Computed values

Calculations on a Si atom (bonded to N and 3 C) of intact adsorbed SiMe3(NMe2) on bare hexagonal La2O3(0001) (coverage 0.83 per nm²) with r²SCAN on r²SCAN+rVV10 geometries (remark: a little less sure, as it converged slowly) yield a final-state Bader charge of Si, including the core-hole charge of 2.07 e and a number of electrons gained by the adsorbate on core-hole formation from Bader analysis, which overestimates the charge transfer of 0.09.
With r²SCAN on r²SCAN+rVV10 geometries, we obtain for a surface Si atom (bonded to 3 Si, and to F of the adsorbate; 2.0 Å below the adsorbate-free surface's top heavy atom) beside reacted ClF3 (split into ClF (with no bond to the surface), CH3F (with CH3 from the slab, with no bond to the surface) and F (on Si)) on fully CH₃-functionalized Si(111), one CH₃ per top-layer atom (adsorption density 0.87 nm⁻²) (remark: other products may be lower) a Bader charge on Si in the ground state of 0.59 e and a final-state Bader charge of Si, including the core-hole charge of -0.38 e.
With r²SCAN on r²SCAN+rVV10 geometries, we obtain for a Si atom (bonded to 2 N and 2 C) of intact adsorbed SiMe2(NMe2)2 on bare MgO(100) surface (adsorption density 0.71 nm⁻²) a Bader charge on Si in the ground state of 2.92 e, a final-state Bader charge of Si, including the core-hole charge of 2.33 e and a number of electrons gained by the adsorbate on core-hole formation from Bader analysis, which overestimates the charge transfer of 0.10.
Calculations on a Si atom (bonded to N and 3 C; one of 2 alike) of intact adsorbed SiMe3(NHSiMe3) on bare GaAs(110) surface (adsorption density 0.74 nm⁻²) with r²SCAN on r²SCAN+rVV10 geometries yield a Bader charge on Si in the ground state of 2.83 e, a final-state Bader charge of Si, including the core-hole charge of 1.97 e and a number of electrons gained by the adsorbate on core-hole formation from Bader analysis, which overestimates the charge transfer of 0.17.